Calculated properties

[r2SCAN] GaSb (space group F-43m), Frank partial of vacancy type, Burgers vector 1/3⟨111⟩, line along ⟨110⟩, fault plane (111), lowest core structure found, dipole array with cores 18 Å apart (remark: not checked against measurements): pre-logarithmic factor of the dislocation elastic energy = 0.293 eV/Å, dislocation excess volume per unit length (average of Ga and Sb cores) = 3.5 Å³/Å